Calculated properties

HSE06 on r2SCAN geometries run on amorphous ternary oxide containing indium and zinc in a mole ratio of 5 to 1, H atom (of a hydroxyl; nearest O at 0.974 and 1.77 Å; its O has Zn at 1.97 Å (which has 5 O), In at 2.18 Å (5 O)) at interstitial H (charge -1; as a hydroxyl; nearest metals Zn at 2.5 Å, In at 2.6 Å, In at 2.6 Å, In at 2.7 Å and In at 3.1 Å) (remark: such values missed their lab check, which had only other elements; a learned potential made the glass; it may ionize in a larger cell; metals trap two of the electrons, and in HSE06 such forms are almost never as stable as charge +1; includes a lasting rearrangement of the glass) finished: ²H C_Q = 0.258 MHz, ηQ = 0.11
transition-state theory on r2SCAN+rVV10 with PBEsol's prefactor run on a single In adatom at a B step (with a triangular microfacet) of Pd(111) (remark: this method missed its lab check on barriers; the slab's magnetism may be an artefact) finished: hopping rate per path along the step edge, at its foot, at 25 °C = 920000 s⁻¹, hopping rate per path along the step edge, at its foot, at 100 °C = 1.7e+07 s⁻¹, hopping rate per path along the step edge, at its foot, at 250 °C = 4.7e+08 s⁻¹, hopping rate per path along the step edge, at its foot, at 400 °C = 2.9e+09 s⁻¹